Calculated properties

WNi3 in I4/mmm was studied in PBEsol, where its V/N equals 11.5 Å3/atom.
Y3PdAl3Si2 in P-62m was studied in optB88-vdW, where its V/N equals 19.5 Å3/atom.
Within optPBE-vdW, orthorhombic C4Mo2NbTi in #25 is found to have a V/N of 10.7 Å3/atom.
Within HSE06, triclinic SSe4Sn2Te3Ti2 in #1 is found to have a V/N of 33.8 Å3/atom.
Within HSE06, tetragonal BaMgN2Rh2 in #123 is found to have a V/N of 18.2 Å3/atom.
orthorhombic AlAs2Ga3Sb2 in #25 was studied in TM, where its V/N equals 25.5 Å3/atom.
tetragonal GeHgSr2 in #139 was studied in r²SCANh, where its V/N equals 29.7 Å3/atom.
Within r2SCAN, rhombohedral HgS3TeZn3 in #160 is found to have a V/N of 23.0 Å3/atom.